First-principles data

With GGA-PBEsol, we obtain for cuprite Cu₂O (111) (4.9 Å thick) a surface energy of 0.92 J m⁻². With r²SCAN, we obtain for thortveitite-type Mg₂As₂O₇ (110) (No. 12) (15.5 Å thick) an ionization energy of 7.99 eV. Calculations on NbTaLi₂O₆ (No. 146) with r²SCAN yield an atomic volume of 10.5 Å³/atom. Calculations on the neutral point defect Hᵢ in cotunnite-type CaH₂ (No. 62) (supercell size: 24 atoms, chemical potential limit: Ca-rich) with GGA-PBEsol (remark: doubtful: it includes the strain energy of another functional's geometry) yield a defect formation energy of 2.50 eV. Calculations on the neutral point defect V_{F} in H₄PF (No. 186) (vs. pure elements, 36 atoms/cell) with GGA-PBEsol yield a defect formation energy of 5.46 eV. With r²SCAN, we obtain for the point defect F_{O} in CsO₂ (No. 139) ((001)-oriented, in-plane biaxial strain of -2%, 1 of 16 sites doped) a density of states within about 0.4 eV of the Fermi energy of 1.312 states/eV per atom. With PBE+D3(BJ), we obtain for a 2D sheet of Ga₄TeSe₂S (No. 10) (2L) an E_vac − E_CBM of 3.87 eV. With GGA-PBE, we obtain for the neutral point defect Sn_{Sb} in a sheet of ScSnSbTe₄ (supercell of 28 atoms) (remark: doubtful) a work function φ of 4.40 eV.